First-principles data

According to PBEsol, the (100) surface plane of Nb3MoCN2 [Immm] (6.5 Å film) has an electron work function of 3.55 eV.
At the SG4 level, aluminum-site arsenic (As_Al) in tetragonal Pt3Al [P4/mbm] (1 in 8) shows a near-Fermi-level density of states (DOS, window half-width ≈ 0.4 eV) of 0.511 states/eV per atom.
At the HSE06 level, the (010) surface plane of CsSnFBr2 [P2_1/m] (13.1 Å film) (remark: doubtful: the cells may differ in a second way, such as a distortion that only some of them made, so their differences needn't come from the stated change) shows a calculated band gap of 3.94 eV.
At the HSE06 level, a (001)-cut slab of HfTaSi (about 7 Å thick (on the ordered crystal's own axes)) shows an electron work function of 3.22 eV.
At the MS0 level, a neutral cobalt-on-aluminum antisite defect (Co_Al) (next to 6 Al, 4 Ni and 4 Ru) in Ru3CoNi2Al6 [Amm2] (24-atom cell) shows a near-Fermi-level density of states (DOS, window half-width ≈ 0.4 eV) of 0.431 states/eV per atom, a spin polarization near EF of -1.66 %, a net spin magnetic moment per cell of 3.041 μ_B and a maximum local spin moment of 1.971 μ_B.
According to r²SCAN, the (110) surface plane of SrLaAuGe [F-43m] (7.9 Å film) has an avg. NN distance rNN of 3.169 Å, an extent of the slab's atomic coordinates along the surface normal of 5.842 Å and a minimum distance between any two atoms of 3.075 Å.
According to HSE06, RhNiCuGa [F-43m] has a near-Fermi-level density of states (DOS, window half-width ≈ 0.2 eV) of 0.191 states/eV per atom and a ⟨vF⟩ of 8.389 10⁵ m/s.
According to HSE06, the (010) surface plane of PdGaF6 [P-1] (3.7 Å film) has an electron work function of 10.54 eV.
At the HSE06 level, the (100) surface plane of K4AgCl5 [I4] (14.3 Å film) shows a calculated band gap of 4.50 eV.
At the r²SCAN level, MgAsP [Pna21] shows an orientationally averaged effective hole mass (harmonic average) of 0.918 mₑ, an arithmetic mean of the Voigt and Reuss shear moduli of 22.10 GPa, a Young's modulus (Voigt–Reuss–Hill average) of 58.24 GPa, an energy of mixing ΔE_mix (reference states: MgP2 and MgAs2, both in space group Pna21) of 22.89 meV per atom, a polycrystalline Poisson's ratio ν (Hill average) of 0.318 and a longitudinal acoustic velocity (polycrystalline average) of 5.357 km/s.
According to r2SCAN+rVV10, the (11-20) surface of Ga2NAs [R3m] (7.2 Å film) has an ionization energy of 5.18 eV.
According to r2SCAN+D3(BJ), Ga2AlTe3 [C2/m] has a lattice constant a of 17.76 Å, a unit-cell parameter b of 4.094 Å and a lattice constant c of 10.63 Å.
According to HSE12+SOC, the (110) surface plane of HfZrMoZn [P4mm] (9.5 Å film) has a calculated band gap of 0.00 eV.
According to MACE-MPA-0 (machine-learned potential), Co2Ni5Pd [Pm] has a K0 of 205 GPa.
At the r²SCAN level, Mg2VO3 [C2/m] shows a maximum local spin moment of 2.470 μ_B.
According to PBEsol, In5N2PAs2 [Imm2] has a near-Fermi-level density of states (DOS, window half-width ≈ 0.2 eV) of 0.040 states/eV per atom, an arithmetic mean of the Voigt and Reuss shear moduli of 32.53 GPa, a Young's modulus (Voigt–Reuss–Hill average) of 85.32 GPa, a polycrystalline Poisson's ratio ν (Hill average) of 0.311, an empirically estimated Vickers hardness of 4.912 GPa and a longitudinal acoustic velocity (polycrystalline average) of 4.452 km/s.
At the HSE06 level, Li3RuO4 [P2/c] shows a calculated widest gap in the density of states around EF of 2.755 eV, a calculated ε(lowest unoccupied) − ε(highest occupied) of 2.755 eV and a maximum local spin moment of 1.707 μ_B.
At the LDA level, Rh substituting for Sn in stannite Cu2CdSnSe4 [I-42m] (1 in 4) (remark: doubtful: it includes the strain energy of another functional's geometry) shows a substitution energy of 1.43 eV.
According to PBEsol+D3(BJ), CsK3Na4Se2Te2 [I4mm] (remark: doubtful: it includes the strain energy of another functional's geometry) has a ΔHf of -1.16 eV/atom.
According to r²SCAN, Zr4InSiC2 [P-6m2] has a lattice constant a of 3.345 Å and a lattice constant c of 14.29 Å.
At the HSE06 level, Ag3In [I4/mmm] (remark: doubtful: it includes the strain energy of another functional's geometry) shows a ΔHf of -0.06 eV/atom.
According to PBEsol, the (100) surface of MgSnN2 [Pna21] (14.8 Å film) has a CBM depth below vacuum of 4.49 eV.
At the HISS level, the (010) surface of Mg2Cd2STe3 [Cm] (8.9 Å film) shows a CBM depth below vacuum of 3.35 eV.
At the r2SCAN+SOC level, a neutral magnesium-on-cadmium antisite defect (Mg_Cd) in MgCdTe2 [C2/m] (48-atom cell, from the pure elements) (remark: doubtful: it includes the strain energy of another functional's geometry) shows a formation energy E_f of -1.19 eV.